First-principles data

Compound  System  Method  Remark  Stable charge state across the ZnO band gap [e]
V_O near the amorphous-Al2O3/ZnO(11-20) interface  within a-Al2O3, 1.7 Å beyond interface 1, first shell of 3 Al  hybrid DFT (HSE06)  one site in one model; shallow levels aren't counted; a nearby site is lower; a lower state of another sort isn't counted; a lower structure may be missing  2